Computed values

1. ordered AlAs0.5Sb0.5 [#160], +2% [11-20] uniaxial strain: optB88-vdW theoretical minimum direct band gap 0.314 eV